Simulation summary

Compound; Space group; System; Theory; Remark; Result
hydroxylated (101) face of α-cristobalite SiO2 with 4.9 OH nm⁻² present as single silanols; -; band of the Ru-C stretch of CH bonded to two C and Ru (one mode per cell) at the reacting site before the step O-Ru(C5H5)* + H2O + H2O → O-Ru(OH)* + CpH + H2O (earlier: RuCp2 binds at O-H and loses Cp as CpH), 1.6 nm² cell; r²SCAN+rVV10; "such values missed their lab check in r2SCAN+rVV10; less sure, as it couples to atoms that were held"; "harmonic wavenumber 457 1/cm; harmonic frequency of the deuterated isotopologue (D replacing H) 432 1/cm"
amorphous InGaZnO4 with a surface OH density of 6.9 nm⁻²; -; "band of the bend of OH bonded to In and Zr (the 3rd highest in wavenumber of 3 such; one mode per cell) at the reacting site after the step O-ZrCl3* + H2O → O-ZrCl2(OH)* + HCl (earlier: ZrCl4 binds at O-H and loses Cl as HCl), 1.2 nm² cell"; DFT (PBEsol); "such values missed their lab check in r2SCAN+rVV10; one small patch, and a learned potential made the glass; other bonds also changed, which the equation doesn't show; the product may have lower forms"; harmonic wavenumber 755 1/cm
amorphous Si3N4 with 4.3 NH2/nm² and 4.3 NH/nm²; -; band of the N-H stretch of hydrogen-bonded NH bonded to two Si (one mode per cell) at the reacting site before the step N-H* + Hf(NMe2)4 → N-Hf(NMe2)3* + HNMe2, 1.2 nm² cell; rev-vdW-DF2; "such values missed their lab check in r2SCAN+rVV10; one small patch, and a learned potential made the glass"; harmonic wavenumber 3315 1/cm
Si(100)-(2×1):H with one H bonded to each Si of every dimer; -; "band of the skeletal bend at CH bonded to two C and Hf (the 2nd highest in wavenumber of 3 such; 2 modes per cell) at the reacting site after the step Si-H* + Hf(MeCp)2Me(OMe) → Si-Hf(MeCp)2(OMe)* + CH4, 1.2 nm² cell"; r²SCAN+rVV10; the product may have lower forms; intensity-weighted mean harmonic frequency 625 1/cm
sapphire (Al2O3); -; Al monovacancy paired with a C atom occupying an Al lattice site, charge +3, C3 symmetry, local vibrational mode: the 2nd highest of 2, mostly of atoms other than the defect's C; RPBE at r²SCAN's lattice; "its lab check passed, but had no case like this; the ground state's spin is unsure"; harmonic wavenumber 1080 1/cm
aminated monoclinic-phase HfO2(001) surface with 3.8 nm⁻² bridging NH2 plus 3.8 nm⁻² bridging OH; -; "band of the twist of NH2 bonded to two Hf (mixed with the wag of NH2 bonded to two Hf; 3 modes per cell) at the reacting site before the step N-H* + HfCl4 → N-HfCl3* + HCl, 1.1 nm² cell"; rev-vdW-DF2; such values missed their lab check in r2SCAN+rVV10; intensity-weighted mean harmonic frequency 668 1/cm
bare (110)-oriented Mo; -; "band of the symmetric stretch of H bonded to B and Mo (mixed with the antisymmetric stretch of H bonded to B and Mo; the 2nd highest in wavenumber of 3 such; one mode per cell) at the reacting site after the step BH3 → BH2* + H*, 1.1 nm² cell"; rev-vdW-DF2; "such values missed their lab check in r2SCAN+rVV10; the product may have lower forms"; harmonic wavenumber 2154 1/cm
bare Ru(0001); -; band of the C-H stretch of CH bonded to two C and two Ru (2 modes per cell) at the reacting site after the step RuCp2 → C10H9Ru* + H* (RuCp2 dissociates at a C-H bond of a ring), 1.0 nm² cell; rev-vdW-DF2; "such values missed their lab check in r2SCAN+rVV10; the product may have lower forms"; intensity-weighted mean harmonic frequency 3048 1/cm
Ge(100)-(2×1) with 0.5 ML OH and 0.5 ML H (one of each on every dimer, OH all on one side of the row); -; band of the Ge-O stretch of OH bonded to Ge (2 modes per cell) at the reacting site after the step O-H* + Hf(NEtMe)4 → O-Hf(NEtMe)3* + HNEtMe, 1.3 nm² cell; rev-vdW-DF2; the product may have lower forms; intensity-weighted mean harmonic frequency 624 1/cm
4H-CSi; P63mc; P atom occupying a C lattice site paired with a Ga atom occupying a Si lattice site, 4H polytype, charge 0, Cs symmetry, local vibrational mode: the only one, in a phonon gap; HSE06 at r²SCAN's lattice; its lab check passed, but had no case like this; harmonic wavenumber 645 1/cm
bare (111)-oriented Ir; -; "band of the antisymmetric deformation of CH3 bonded to C (mixed with the bend of CH bonded to two C and Pt; one mode per cell) at the reacting site after the step Pt(MeCp)Me3 → Pt(MeCp)Me2* + Me*, 1.0 nm² cell"; rev-vdW-DF2; "such values missed their lab check in r2SCAN+rVV10; other bonds also changed, which the equation doesn't show; the product may have lower forms"; harmonic wavenumber 1388 1/cm
wurtzite GaN; -; S atom occupying a N lattice site paired with a Ca atom occupying a Ga lattice site, charge 0, C3v symmetry, local vibrational mode: the 2nd highest of 2, mainly a stretch of Ga-S, degenerate, in a phonon gap; HSE06 at r²SCAN's lattice; its lab check passed, but had no case like this; harmonic wavenumber 410 1/cm
wurtzite BeO; -; interstitial H paired with a Be monovacancy, charge -1, Cs symmetry, local vibrational mode: the 2nd highest of 3, a bend or wag of H across its bond to O; PBEsol at r²SCAN's lattice; may lie within the host's longitudinal optical band; harmonic wavenumber 1082 1/cm
bare Rh(111); -; band of the Mo-O stretch of O bonded to Mo and Rh (one mode per cell) at the reacting site after the step MoO2Cl* → MoO2* + Cl* (earlier: MoO2Cl2 dissociates at its bond to Cl), 1.0 nm² cell; r²SCAN+rVV10; "such values missed their lab check in r2SCAN+rVV10; the product may have lower forms"; harmonic wavenumber 778 1/cm